Relaxed structures from a DFT study of Be on C's site next to Si on C's site in C (Fd-3m)

They can include metastable forms and reference structures, such as a clean host or a free molecule. Learned potentials proposed many of the starting structures, and made any amorphous part.

A periodic cell (BeC254Si), relaxed in r2SCAN:
256
Lattice="-7.1201 7.1201 7.1201 7.1201 -7.1201 7.1201 7.1201 7.1201 -7.1201" pbc="T T T"
C 6.23 6.229 -6.23
C 5.34 7.12 -5.34
C 4.451 6.231 -4.451
C 7.118 3.559 -3.559
C 5.34 5.339 -3.563
C 3.564 7.124 -3.561
C 2.672 2.672 -2.671
C 4.45 4.446 -2.675
C 8.002 4.451 -2.665
C 2.677 6.236 -2.673
C 6.229 6.229 -2.673
C 4.451 8.011 -2.672
C 2.67 9.79 -2.668
C 9.747 2.683 -2.623
C 3.559 1.779 -1.78
C 7.112 1.779 -1.776
C 1.787 3.568 -1.781
C 5.338 3.555 -1.784
C 8.871 3.562 -1.755
C 3.562 5.335 -1.789
C 7.116 5.339 -1.782
C 5.34 7.117 -1.787
C 3.56 8.899 -1.781
C 1.782 10.679 -1.775
C 10.63 1.777 -1.747
C 2.669 0.889 -0.889
C 6.226 0.89 -0.889
C 9.764 0.89 -0.866
C 0.897 2.682 -0.881
C 4.448 2.668 -0.89
C 7.992 2.671 -0.875
C 2.672 4.449 -0.891
C 6.226 4.442 -0.896
C 0.89 6.235 -0.889
C 4.448 6.215 -0.907
C 2.668 8.005 -0.897
C 0.89 9.788 -0.889
C -0.001 -0.001 0
C 7.116 0.003 0.001
C 10.671 0.001 0.008
C 1.782 1.78 0.003
C 5.336 1.778 0.001
C 8.884 1.78 0.015
C -0.002 3.568 0.008
C 3.559 3.557 -0.001
C 7.11 3.557 0.006
C 1.777 5.336 -0.002
C 5.339 5.325 -0.015
C 3.557 7.095 -0.028
C 1.778 8.895 -0.001
C 0.004 10.679 0.003
C 4.436 7.963 0.848
C 6.234 -0.883 0.889
C 9.79 -0.889 0.893
C 0.89 0.889 0.89
C 4.448 0.889 0.891
C 8.003 0.893 0.898
C 11.567 0.891 0.893
C -0.892 2.672 0.893
C 2.67 2.668 0.891
C 6.224 2.669 0.894
C 9.786 2.671 0.896
C 0.887 4.449 0.893
C 4.448 4.445 0.887
C 8.008 4.447 0.891
C -0.895 6.236 0.898
C 2.662 6.219 0.884
C 6.229 6.206 0.865
C 0.882 8.005 0.889
C -0.89 9.79 0.891
C 2.679 9.767 0.9
C 0.898 11.564 0.896
C 5.342 7.087 1.732
C 3.521 8.784 1.742
C 3.572 -1.794 1.793
C 7.144 -1.752 1.778
C 10.682 -1.779 1.78
C 1.782 -0.005 1.782
C 5.34 0.001 1.781
C 8.904 0.009 1.783
C -0.001 1.779 1.78
C 3.559 1.778 1.781
C 7.115 1.781 1.785
C 10.679 1.783 1.783
C -1.784 3.56 1.783
C 1.778 3.557 1.78
C 5.336 3.557 1.78
C 8.898 3.56 1.783
C -0.01 5.335 1.783
C 3.555 5.334 1.776
C 7.118 5.332 1.773
C -1.782 7.124 1.785
C 1.751 7.095 1.778
C -0.002 8.899 1.781
C -1.779 10.68 1.781
C 1.793 10.667 1.793
C 0.004 12.457 1.782
C 2.679 -2.68 2.693
C 9.794 -2.667 2.669
C 6.276 -2.628 2.657
C 0.89 -0.891 2.672
C 4.453 -0.889 2.674
C 8.024 -0.873 2.669
C -0.89 0.889 2.67
C 2.67 0.889 2.67
C 6.228 0.892 2.672
C 9.793 0.895 2.671
C -2.671 2.67 2.671
C 0.888 2.668 2.669
C 4.449 2.669 2.67
C 8.008 2.671 2.673
C -0.896 4.446 2.671
C 2.665 4.445 2.669
C 6.228 4.447 2.668
C -2.672 6.231 2.673
C 0.872 6.215 2.669
C 4.444 6.224 2.665
C -0.894 8.011 2.672
C 2.627 7.963 2.657
C -2.67 9.79 2.67
C 0.888 9.786 2.674
C -0.89 11.569 2.67
C 7.152 -3.511 3.563
C 1.778 -1.779 3.565
C 5.343 -1.768 3.564
C 8.914 -1.765 3.56
C 0 -0.001 3.558
C 3.56 0.001 3.561
C 7.122 0.007 3.561
C -1.781 1.779 3.559
C 1.78 1.778 3.558
C 5.339 1.781 3.561
C 8.9 1.783 3.562
C -3.561 3.56 3.562
C -0.005 3.555 3.559
C 3.559 3.557 3.557
C 7.119 3.56 3.562
C -1.784 5.339 3.562
C 1.764 5.325 3.56
C 5.333 5.336 3.554
C -3.561 7.12 3.562
C -0.008 7.117 3.561
C 3.51 7.087 3.563
C -1.782 8.899 3.561
C 1.767 8.896 3.564
C -3.558 10.68 3.557
C 3.521 -3.522 3.676
C 8.033 -2.645 4.45
C 0.89 0.89 4.447
C 4.451 0.892 4.45
C -0.892 2.668 4.448
C 2.673 2.669 4.445
C 0.883 4.442 4.447
C 4.447 4.447 4.45
C 2.644 6.206 4.45
C 6.221 6.222 4.442
C -0.894 9.788 4.45
C 6.249 -4.308 4.47
C 4.436 -2.628 4.497
C 2.668 -0.883 4.455
C 6.232 -0.882 4.453
C 8.01 0.893 4.45
C 6.23 2.671 4.451
C -2.672 4.449 4.452
C 8.01 4.45 4.451
C -4.451 6.229 4.451
C -0.895 6.229 4.45
C -2.672 8.009 4.451
C 0.88 8.007 4.453
C 4.307 7.99 4.47
C 7.124 -1.768 5.345
C 1.78 0.003 5.338
C 5.34 0.007 5.344
C 8.9 0.003 5.337
C 0.002 1.779 5.333
C 3.564 1.781 5.336
C 7.12 1.782 5.341
C -1.78 3.559 5.339
C 1.784 3.557 5.331
C 5.34 3.56 5.34
C -3.56 5.337 5.345
C -0.004 5.339 5.337
C 3.551 5.332 5.339
C 7.119 5.34 5.341
C -5.341 7.12 5.341
C -1.783 7.119 5.341
C 1.767 7.115 5.345
C 7.129 -5.314 5.35
C 5.342 -3.512 5.373
C 3.557 -1.752 5.365
C 5.313 7.11 5.35
C 6.221 -6.222 6.238
C 4.444 -4.445 6.237
C 2.662 -2.663 6.241
C 0.89 -0.891 6.225
C 4.448 -0.873 6.245
C -0.888 0.887 6.222
C 2.677 0.893 6.225
C 6.229 0.893 6.231
C -2.667 2.666 6.23
C 0.904 2.671 6.213
C 4.451 2.671 6.23
C -4.445 4.444 6.239
C 2.67 4.447 6.229
C 6.23 4.45 6.232
C -0.886 4.451 6.223
C -6.231 6.23 6.231
C -2.669 6.229 6.231
C 0.884 6.229 6.231
C 4.436 6.222 6.239
C 6.229 -2.645 6.254
C 5.333 -5.334 7.124
C 3.555 -3.556 7.127
C 1.777 -1.778 7.124
C 5.339 -1.765 7.135
C 0.004 -0.005 7.108
C 3.562 0.009 7.126
C 7.116 0.003 7.121
C -1.777 1.776 7.108
C 1.794 1.78 7.105
C 5.34 1.783 7.121
C -3.548 3.547 7.135
C 0.024 3.562 7.092
C 3.562 3.56 7.119
C -5.336 5.335 7.125
C -1.776 5.341 7.119
C 1.783 5.342 7.118
C 5.339 5.337 7.123
C -3.56 7.115 7.123
C 4.448 -2.667 8.016
C 2.672 -0.889 8.011
C 0.913 0.89 7.985
C 4.45 0.895 8.014
C -0.844 2.683 7.969
C 2.674 2.671 8.007
C -2.648 4.44 8.02
C 4.45 4.449 8.011
C 0.9 4.457 8.004
C -4.445 6.221 8.016
C 3.559 -1.779 8.903
C 1.787 0.001 8.893
C 0.032 1.777 8.852
C 3.562 1.783 8.9
C -1.665 3.598 8.862
C 1.785 3.564 8.896
C -0.871 0.87 9.649
C 2.67 -2.671 9.792
C 0.897 -0.898 9.778
C 2.672 0.891 9.788
C 0.895 2.675 9.785
Si -2.453 2.452 10.008
C 1.782 -1.783 10.68
C 0.009 -0.01 10.654
C 1.783 1.786 10.674
Be -1.326 1.325 11.136
C 0.897 0.898 11.562

A periodic cell (BeC254Si, charge -1, net moment 1 μB), relaxed in r2SCAN:
256
Lattice="-7.1201 7.1201 7.1201 7.1201 -7.1201 7.1201 7.1201 7.1201 -7.1201" pbc="T T T"
C 6.228 6.229 -6.228
C 7.118 5.341 -5.339
C 5.339 7.12 -5.339
C 6.228 4.449 -4.449
C 4.451 6.23 -4.45
C 7.116 3.56 -3.559
C 5.339 5.339 -3.561
C 3.563 7.124 -3.56
C 2.671 2.671 -2.67
C 4.449 4.446 -2.674
C 8 4.453 -2.665
C 2.677 6.235 -2.673
C 6.227 6.23 -2.672
C 4.451 8.011 -2.672
C 2.67 9.79 -2.67
C 9.752 2.681 -2.629
C 3.559 1.78 -1.78
C 7.114 1.78 -1.777
C 10.647 1.767 -1.75
C 1.788 3.564 -1.777
C 5.338 3.556 -1.783
C 8.873 3.56 -1.755
C 3.562 5.335 -1.787
C 7.115 5.34 -1.781
C 5.339 7.117 -1.785
C 3.559 8.899 -1.783
C 2.67 0.89 -0.888
C 6.227 0.891 -0.89
C 9.767 0.892 -0.866
C 0.908 2.672 -0.87
C 4.449 2.668 -0.89
C 7.994 2.671 -0.875
C 2.673 4.448 -0.89
C 6.225 4.442 -0.894
C 0.89 6.233 -0.889
C 4.448 6.215 -0.905
C 2.666 8.005 -0.899
C 3.56 0.001 0
C 7.118 0.004 0.001
C 10.675 -0.003 0.009
C 1.789 1.782 0.01
C 5.337 1.78 0.001
C 8.885 1.779 0.015
C 0.002 3.564 0.009
C 3.561 3.558 0.001
C 7.111 3.557 0.006
C 1.778 5.336 -0.001
C 5.34 5.325 -0.013
C 3.559 7.096 -0.025
C 1.762 8.899 -0.016
C 2.671 -0.891 0.892
C 6.234 -0.881 0.888
C 9.791 -0.889 0.894
C 0.89 0.89 0.892
C 4.449 0.891 0.891
C 8.004 0.894 0.898
C 11.568 0.89 0.893
C -0.891 2.671 0.893
C 2.674 2.668 0.896
C 6.225 2.67 0.895
C 9.787 2.67 0.895
C 0.888 4.448 0.894
C 4.449 4.445 0.888
C 8.008 4.446 0.892
C -0.895 6.235 0.898
C 2.664 6.219 0.886
C 6.227 6.207 0.869
C 0.88 8.005 0.888
C 4.438 7.969 0.853
C -0.892 9.79 0.891
C 2.65 9.772 0.871
C 0.89 11.568 0.892
C 5.352 7.091 1.748
C 3.475 8.793 1.697
C 3.563 -1.779 1.785
C 7.143 -1.754 1.781
C 10.681 -1.781 1.782
C 1.778 0.001 1.781
C 5.34 0.003 1.781
C 8.904 0.008 1.784
C -0.001 1.78 1.781
C 3.562 1.78 1.783
C 7.115 1.781 1.785
C 10.68 1.781 1.782
C -1.782 3.559 1.782
C 1.78 3.558 1.782
C 5.338 3.558 1.782
C 8.9 3.558 1.783
C -0.009 5.335 1.784
C 3.558 5.335 1.78
C 7.122 5.331 1.776
C -1.782 7.124 1.785
C 1.753 7.096 1.781
C -0.004 8.899 1.781
C -1.781 10.677 1.783
C 1.778 10.676 1.785
C 2.65 -2.651 2.689
C 9.794 -2.668 2.671
C 6.27 -2.633 2.66
C 0.881 -0.882 2.673
C 4.451 -0.886 2.672
C 8.024 -0.875 2.67
C -0.893 0.891 2.67
C 2.67 0.891 2.671
C 6.228 0.893 2.672
C 9.793 0.894 2.671
C -2.67 2.669 2.671
C 0.888 2.668 2.67
C 4.45 2.669 2.671
C 8.009 2.67 2.672
C -0.896 4.446 2.671
C 2.667 4.445 2.671
C 6.229 4.448 2.67
C -2.672 6.23 2.672
C 0.874 6.215 2.67
C 4.447 6.226 2.669
C -0.894 8.011 2.672
C 2.632 7.969 2.66
C -2.671 9.789 2.671
C 0.885 9.788 2.672
C 7.148 -3.528 3.574
C 1.762 -1.763 3.561
C 5.341 -1.769 3.563
C 8.914 -1.767 3.562
C -0.005 0.004 3.559
C 3.559 0.003 3.562
C 7.122 0.005 3.561
C -1.781 1.78 3.559
C 1.78 1.78 3.559
C 5.339 1.781 3.561
C 8.9 1.782 3.561
C -3.558 3.557 3.56
C -0.005 3.556 3.56
C 3.56 3.558 3.559
C 7.119 3.56 3.561
C -1.783 5.339 3.561
C 1.765 5.325 3.562
C 5.337 5.338 3.559
C -3.561 7.12 3.561
C -0.006 7.117 3.561
C 3.527 7.091 3.574
C -1.782 8.9 3.561
C 1.768 8.898 3.563
C -3.559 10.679 3.559
C 3.475 -3.476 3.668
C 8.032 -2.648 4.449
C 0.889 0.891 4.448
C 4.451 0.893 4.45
C 8.009 0.892 4.449
C -0.892 2.668 4.448
C 2.673 2.67 4.446
C 6.227 2.67 4.449
C -2.671 4.449 4.45
C 0.884 4.442 4.447
C -0.893 6.23 4.449
C 2.647 6.207 4.449
C 6.225 6.227 4.446
C -2.671 8.012 4.449
C -0.894 9.788 4.45
C 6.298 -4.341 4.52
C 4.438 -2.633 4.492
C 2.666 -0.881 4.455
C 6.231 -0.884 4.453
C 4.448 4.448 4.451
C 8.011 4.449 4.45
C -4.45 6.229 4.45
C 4.34 7.941 4.52
C 0.882 8.008 4.453
C 7.123 -1.771 5.345
C 1.779 0.004 5.339
C 5.339 0.005 5.343
C 8.899 0.001 5.337
C 0.002 1.78 5.335
C 3.563 1.781 5.337
C 7.115 1.782 5.337
C -1.78 3.56 5.337
C 1.784 3.557 5.333
C 5.339 3.56 5.34
C 8.898 3.559 5.34
C -3.56 5.341 5.34
C -0.002 5.34 5.337
C 3.555 5.331 5.344
C 7.117 5.341 5.339
C -1.783 7.124 5.337
C 1.77 7.116 5.345
C 7.137 -5.313 5.359
C 5.352 -3.528 5.37
C 3.559 -1.754 5.365
C 5.312 7.102 5.359
C 6.225 -6.226 6.234
C 4.447 -4.449 6.235
C 2.664 -2.665 6.241
C 0.889 -0.891 6.227
C 4.448 -0.875 6.245
C -0.889 0.887 6.224
C 2.677 0.894 6.226
C 6.227 0.892 6.23
C -2.669 2.668 6.227
C 0.904 2.671 6.215
C 4.451 2.67 6.23
C 8.001 2.668 6.223
C -4.449 4.448 6.232
C 2.671 4.446 6.23
C 6.228 4.449 6.232
C -0.886 4.453 6.221
C -2.669 6.238 6.223
C 0.886 6.229 6.231
C 4.447 6.211 6.25
C 6.227 -2.648 6.254
C 7.117 -7.118 7.12
C 5.337 -5.338 7.122
C 3.558 -3.559 7.125
C 1.778 -1.779 7.125
C 5.34 -1.767 7.135
C 0.003 -0.004 7.112
C 3.562 0.008 7.126
C 7.115 0.001 7.121
C -1.779 1.778 7.11
C 1.794 1.779 7.107
C 5.339 1.782 7.121
C -3.557 3.556 7.12
C 0.023 3.56 7.095
C 3.561 3.558 7.122
C 7.118 3.559 7.12
C -5.34 5.339 7.122
C 1.783 5.341 7.12
C 5.337 5.33 7.13
C -1.78 5.357 7.104
C 4.449 -2.668 8.015
C 2.673 -0.889 8.012
C 0.912 0.892 7.989
C 4.449 0.894 8.015
C -0.85 2.681 7.973
C 2.674 2.67 8.009
C 4.451 4.445 8.016
C -2.653 4.469 7.991
C 0.9 4.455 8.006
C -1.674 3.644 8.817
C 3.561 -1.781 8.903
C 1.788 -0.003 8.896
C 0.028 1.767 8.868
C 3.561 1.781 8.902
C 1.784 3.561 8.9
C -0.822 0.821 9.681
C 2.674 -2.675 9.793
C 0.908 -0.909 9.789
C 2.671 0.89 9.79
C 0.893 2.672 9.789
Si -2.59 2.589 9.871
C 1.789 -1.79 10.678
C 0.017 -0.018 10.654
C 1.781 1.782 10.679
Be -1.517 1.516 10.944
C 0.892 0.894 11.566
C 1.778 0.002 12.459
C 0.888 -0.889 13.349

A periodic cell (BeC254Si, charge -2), relaxed in r2SCAN:
256
Lattice="-7.1201 7.1201 7.1201 7.1201 -7.1201 7.1201 7.1201 7.1201 -7.1201" pbc="T T T"
C 6.228 6.227 -6.226
C 7.115 5.343 -5.338
C 5.338 7.12 -5.339
C 6.227 4.449 -4.448
C 4.45 6.23 -4.449
C 7.115 3.561 -3.559
C 5.338 5.339 -3.56
C 3.563 7.123 -3.56
C 2.671 2.67 -2.669
C 6.227 2.669 -2.67
C 4.449 4.446 -2.673
C 7.999 4.455 -2.666
C 2.675 6.233 -2.673
C 6.226 6.232 -2.67
C 4.45 8.011 -2.671
C 9.759 2.683 -2.639
C 3.56 1.781 -1.78
C 7.116 1.78 -1.778
C 10.664 1.761 -1.759
C 1.788 3.562 -1.774
C 5.339 3.556 -1.782
C 8.877 3.558 -1.758
C 3.562 5.335 -1.786
C 7.115 5.34 -1.78
C 5.339 7.118 -1.783
C 3.558 8.899 -1.783
C 2.672 0.891 -0.887
C 6.228 0.893 -0.891
C 9.773 0.893 -0.871
C 0.917 2.665 -0.862
C 4.449 2.669 -0.89
C 7.996 2.671 -0.876
C 2.673 4.448 -0.89
C 6.226 4.444 -0.893
C 0.889 6.231 -0.89
C 4.448 6.217 -0.902
C 2.664 8.006 -0.9
C -0.003 0.001 0.002
C 3.56 0.004 -0.002
C 7.119 0.004 0
C 10.678 -0.006 0.009
C 1.795 1.784 0.016
C 5.339 1.781 0.001
C 8.889 1.778 0.013
C 0.004 3.562 0.009
C 3.562 3.559 0.003
C 7.113 3.557 0.005
C 1.779 5.337 0
C 5.341 5.328 -0.01
C 3.561 7.099 -0.022
C 1.751 8.903 -0.027
C 2.668 -0.886 0.89
C 6.233 -0.88 0.886
C 9.791 -0.89 0.895
C 0.892 0.891 0.894
C 4.45 0.892 0.891
C 8.006 0.893 0.897
C 11.57 0.889 0.892
C -0.89 2.67 0.892
C 2.678 2.668 0.9
C 6.226 2.67 0.894
C 9.789 2.669 0.893
C 0.889 4.448 0.895
C 4.45 4.447 0.89
C 8.009 4.446 0.892
C -0.894 6.233 0.897
C 2.666 6.222 0.888
C 6.226 6.211 0.875
C 0.879 8.006 0.886
C 4.436 7.98 0.861
C 2.632 9.774 0.854
C 0.885 11.571 0.89
C 3.449 8.811 1.67
C 3.557 -1.77 1.779
C 7.14 -1.758 1.783
C 10.68 -1.783 1.784
C 1.776 0.004 1.782
C 5.34 0.004 1.78
C 8.904 0.006 1.784
C -0.001 1.781 1.781
C 3.564 1.782 1.785
C 7.116 1.78 1.784
C 10.681 1.78 1.782
C -1.781 3.558 1.782
C 1.782 3.559 1.784
C 5.339 3.559 1.783
C 8.902 3.557 1.782
C -0.007 5.335 1.784
C 3.561 5.338 1.782
C 7.125 5.331 1.779
C -1.781 7.123 1.784
C 1.757 7.099 1.783
C 5.358 7.1 1.766
C -0.005 8.899 1.78
C -1.783 10.675 1.785
C 1.769 10.682 1.779
C 9.792 -2.67 2.671
C 2.632 -2.633 2.687
C 6.259 -2.64 2.658
C 0.874 -0.875 2.674
C 4.449 -0.885 2.67
C 8.022 -0.877 2.67
C -0.894 0.893 2.671
C 2.67 0.892 2.672
C 6.228 0.892 2.672
C 9.793 0.893 2.67
C -2.669 2.668 2.671
C 0.889 2.669 2.671
C 4.451 2.67 2.672
C 8.009 2.67 2.671
C -0.894 4.446 2.67
C 2.669 4.447 2.671
C 6.23 4.448 2.671
C -2.671 6.23 2.671
C 0.876 6.217 2.67
C 4.451 6.23 2.673
C -0.893 8.011 2.672
C 2.639 7.98 2.658
C -2.671 9.788 2.672
C 0.884 9.79 2.67
C 3.449 -3.45 3.649
C 7.14 -3.545 3.579
C 1.751 -1.752 3.558
C 5.339 -1.774 3.56
C 8.912 -1.77 3.563
C -0.009 0.008 3.559
C 3.558 0.004 3.561
C 7.121 0.003 3.56
C -1.782 1.78 3.56
C 1.78 1.781 3.56
C 5.339 1.781 3.56
C 8.9 1.78 3.56
C -3.556 3.555 3.559
C -0.004 3.556 3.56
C 3.561 3.559 3.56
C 7.119 3.559 3.56
C -1.781 5.339 3.56
C 1.769 5.328 3.563
C 5.34 5.339 3.562
C -3.56 7.12 3.56
C -0.004 7.118 3.56
C 3.544 7.1 3.579
C -1.782 8.901 3.56
C 1.773 8.9 3.56
C -3.56 10.678 3.56
C 8.028 -2.654 4.447
C 0.887 0.893 4.45
C 4.45 0.892 4.45
C 8.007 0.891 4.448
C -0.892 2.669 4.449
C 2.673 2.67 4.447
C 6.226 2.669 4.447
C 9.79 2.669 4.449
C -2.67 4.449 4.449
C 0.886 4.444 4.447
C 8.012 4.447 4.449
C -4.448 6.227 4.449
C -0.892 6.232 4.448
C 2.653 6.211 4.447
C -2.67 8.013 4.447
C 6.319 -4.378 4.541
C 4.436 -2.64 4.481
C 2.664 -0.88 4.454
C 6.23 -0.887 4.451
C 4.449 4.448 4.451
C 6.229 6.224 4.451
C 4.377 7.92 4.541
C 0.886 8.009 4.451
C 7.122 -1.776 5.343
C 1.779 0.004 5.341
C 5.339 0.003 5.342
C 8.899 0 5.336
C 0.001 1.78 5.337
C 3.563 1.78 5.338
C 7.111 1.781 5.332
C -1.78 3.561 5.337
C 1.784 3.557 5.335
C 5.338 3.559 5.34
C 8.896 3.559 5.336
C -3.56 5.343 5.336
C -0.001 5.34 5.336
C 3.557 5.331 5.346
C 7.118 5.339 5.339
C -5.34 7.122 5.339
C -1.782 7.128 5.332
C 1.775 7.117 5.343
C 7.147 -5.314 5.368
C 5.358 -3.545 5.361
C 3.561 -1.758 5.362
C 5.313 7.092 5.368
C 6.229 -6.23 6.236
C 4.451 -4.452 6.23
C 2.666 -2.667 6.239
C 6.226 -2.654 6.249
C 0.889 -0.89 6.23
C 4.448 -0.877 6.244
C -0.89 0.889 6.228
C 2.675 0.893 6.227
C 6.226 0.891 6.229
C -2.671 2.67 6.226
C 0.902 2.671 6.218
C 4.45 2.67 6.231
C 7.994 2.667 6.216
C 2.671 4.446 6.23
C 6.228 4.447 6.233
C -4.452 4.451 6.226
C -0.887 4.455 6.22
C -2.668 6.245 6.216
C 0.888 6.23 6.23
C 4.454 6.202 6.258
C 5.34 -5.341 7.121
C 3.561 -3.562 7.123
C 1.779 -1.78 7.124
C 5.341 -1.77 7.133
C 0.002 -0.003 7.116
C 3.562 0.006 7.126
C 7.115 0 7.12
C -1.781 1.78 7.114
C 1.791 1.778 7.11
C 5.338 1.78 7.121
C -3.563 3.562 7.11
C 0.02 3.558 7.098
C 3.56 3.557 7.123
C 7.115 3.559 7.118
C -5.342 5.341 7.12
C 1.782 5.34 7.12
C 5.335 5.324 7.136
C -1.784 5.368 7.093
C 4.45 -2.67 8.013
C 2.673 -0.89 8.013
C 0.908 0.893 7.995
C 4.449 0.893 8.014
C -0.861 2.683 7.981
C 2.672 2.669 8.01
C 6.227 2.669 8.011
C 4.451 4.441 8.02
C -2.655 4.487 7.974
C 0.897 4.453 8.008
C -1.692 3.67 8.791
C 3.562 -1.783 8.902
C 1.788 -0.006 8.899
C 0.019 1.761 8.886
C 3.56 1.78 8.903
C 1.781 3.558 8.902
C -0.801 0.8 9.719
C 2.678 -2.679 9.793
C 0.917 -0.918 9.795
C 2.671 0.889 9.791
Si -2.636 2.635 9.826
C 0.889 2.668 9.793
C 1.795 -1.796 10.677
C 0.027 -0.028 10.655
C 1.78 1.779 10.682
Be -1.602 1.601 10.859
C 0.895 0.89 11.571
C 0.888 -0.889 13.35
